DFT results

formula & case & theory & remark & trap energy E$_{T}$ − E$_{V}$ for the +3/+1 transition, with E$_{V}$ of 4H-SiC [eV] & trap energy E$_{T}$ − E$_{V}$ for the +2/+1 transition, with E$_{V}$ of 4H-SiC [eV] \\
\hline
C vacancy with added 3 H near the interface of nitrided SiO2 on the polar faces of 4H-SiC & interface 1 of nitrided SiO$_{2}$ on Si-face 4H-SiC (0001), 3.8 Å into the 4H-SiC & r2SCAN meta-GGA & one site in one model; one charge is only metastable; the same calculation in HSE06 missed its lab check & -0.29 & -1.27 \\